Computed values

| formula | space group | case | functional | remark | result |
|---|---|---|---|---|---|
| In3 K1 Pt1 | Pnma | (101) surface plane | RPBE | relaxed again to a volume 12% larger than its try's | ΔE_OH* (RPBE) -0.77 eV; ΔE_CO* (RPBE) -0.81 eV; DFT-RPBE adsorption energy of OH relative to that of CO 0.05 eV |
| pyrochlore Ca<sub>2</sub>Ir<sub>2</sub>O<sub>7</sub> | - | (111) surface plane | RPBE | - | ΔE_OH* (RPBE) 0.14 eV; ΔE_OOH* (RPBE) 3.23 eV; DFT-RPBE adsorption energy of OH relative to that of OOH -3.093 eV |
| Cu2ZnSnS4 | I-42m | (001) surface | RPBE | relaxed again to a volume 8% larger than its try's | ΔE_OH* (RPBE) 1.36 eV; ΔE_OOH* (RPBE) 4.38 eV; DFT-RPBE adsorption energy of OH relative to that of OOH -3.017 eV |
| Ba3 Ga4 O9 | P-1 | (100) surface plane, slab: large | RPBE | - | ΔE_OH* (RPBE) 1.08 eV |
| Ba1 Pt1 Sn3 | I4mm | - | RPBE | −0.60 eV on another face | ΔE_OH* (RPBE) -0.27 eV |
| Ni3 Si2 Zr1 | C2/m | (11-3) surface plane | RPBE | - | ΔE_OH* (RPBE) -0.89 eV; Cl adsorption energy (RPBE) -1.50 eV; RPBE adsorption energy of Cl relative to that of OH -0.607 eV |
| ScPd2Sn2 | Pmmn | - | RPBE | −0.97 eV and −1.24 eV on other faces | ΔE_OH* (RPBE) -1.25 eV |
| Ni3 Sn4 | C2/m | (001) surface plane | RPBE | - | ΔE_OH* (RPBE) 0.13 eV; Cl adsorption energy (RPBE) -0.74 eV; RPBE adsorption energy of Cl relative to that of OH -0.863 eV |
| B4 Fe9 Ir3 | Pm | (011) surface plane, slab: large | RPBE | - | ΔE_OH* (RPBE) -0.79 eV; ΔE_OOH* (RPBE) 2.87 eV; DFT-RPBE adsorption energy of OH relative to that of OOH -3.653 eV |
| Ca2Pt2In | C2/c | (11-1) surface, slab: large | RPBE | - | ΔE_OH* (RPBE) -1.59 eV |
| Cr1 Cu3 Se4 | P-43m | (100) surface plane, slab: large | RPBE | relaxed again to a volume 9% larger than its try's | ΔE_OH* (RPBE) 0.38 eV |
| spinel CoRh<sub>2</sub>O<sub>4</sub> | - | (100) surface plane, slab: large | RPBE | - | ΔE_OH* (RPBE) -0.34 eV |
| Al5 Cu2 Y1 | Immm | (103) surface plane, slab: large | RPBE | - | ΔE_OH* (RPBE) -1.01 eV |
| Ca2 Co2 I1 | P6<sub>3</sub>/mmc | (0001) surface plane, slab: large | RPBE | - | ΔE_OH* (RPBE) -1.67 eV |
| NiO | Fm-3m | (100) surface | RPBE | - | ΔE_OH* (RPBE) 0.182 eV |
| Pd3 Te2 | Cmcm | (110) surface plane, slab: large | RPBE | - | ΔE_OH* (RPBE) 1.29 eV; ΔE_OOH* (RPBE) 4.56 eV; DFT-RPBE adsorption energy of OH relative to that of OOH -3.269 eV |